DFT results

According to r²SCAN, Ru5TaZr2B2 (No. 127) has a volume of 13.8 Å³ per atom.